When the AlAs(111)A/Bi2Se3(0001) heterointerface is calculated with r²SCAN+rVV10 with HSE06 band edges, the valence offset (film less substrate) is -0.727 eV and the conduction offset (film less substrate) is 1.03 eV.
When the SrHfO3(001)/GaAs(110) heterointerface is calculated with r²SCAN+rVV10 with HSE06 band edges, the valence offset (film less substrate) is -3.65 eV and the conduction offset (film less substrate) is 0.786 eV.
We ran r²SCAN+rVV10 with HSE06 band edges on the BaSe(100)/SnO2(100) heterointerface, coincidence cell 2 and found that its valence offset (film less substrate) is 2.10 eV and its conduction offset (film less substrate) is 1.92 eV.
When the HfSe2(0001)/MgAl2Se4(0001) heterointerface is calculated with r²SCAN+rVV10 with HSE06 band edges, the valence offset (film less substrate) is -0.585 eV and the conduction offset (film less substrate) is -1.54 eV.
We ran r²SCAN+rVV10 with HSE06 band edges on the LiTa3O8(010)/rhombohedral Al2O3(01-12) heterointerface and found that its valence offset (film less substrate) is -0.832 eV and its conduction offset (film less substrate) is -4.12 eV.
When the CaO2(001)/TaON(11-1) heterointerface is calculated with r²SCAN+rVV10 with HSE06 band edges, the valence offset (film less substrate) is -0.181 eV and the conduction offset (film less substrate) is 1.85 eV.
When I4/mcm SrS2(001) on Fm-3m SnTe(100) is calculated with r²SCAN+rVV10 with HSE06 band edges, the valence offset (film less substrate) is 0.135 eV and the conduction offset (film less substrate) is 2.26 eV.
We ran r²SCAN+rVV10 with HSE06 band edges on the Bi2GeO5(100)/Cu2ZnSnS4(100) heterointerface and found that its valence offset (film less substrate) is -2.36 eV and its conduction offset (film less substrate) is -0.154 eV.
We ran r²SCAN+rVV10 with HSE06 band edges on the IrAs3(100)/BaZrO3(100) heterointerface and found that its valence offset (film less substrate) is 2.47 eV and its conduction offset (film less substrate) is -1.48 eV.
We ran r²SCAN+rVV10 with HSE06 band edges on the GaAs(110)/K2HgO2(001) heterointerface and found that its valence offset (film less substrate) is -0.459 eV and its conduction offset (film less substrate) is -2.44 eV.
When F-43m AlP(110) on Fd-3m Si(110), fit 2 is calculated with r²SCAN+rVV10 with HSE06 band edges, the valence offset (film less substrate) is -1.09 eV and the conduction offset (film less substrate) is 0.0586 eV. In the lab, the interface of AlP with Si shows a valence band offset of 1.35 eV (Si's edge is the higher).
We ran r²SCAN+rVV10 with HSE06 band edges on the CrN(100)/MgF2(101) heterointerface and found that its valence offset (film less substrate) is 5.83 eV and its conduction offset (film less substrate) is -2.19 eV.